TlHF2, (100) film, ~9 Å thick, indexed on the ordered crystal's axes, outermost F replaced by Br by DFT-HSE06 → electron affinity 4.41 eV
monoclinic Sn2O3 (No. 12), sheet, 1L nanosheet by DFT (LDA) → electron affinity 3.69 eV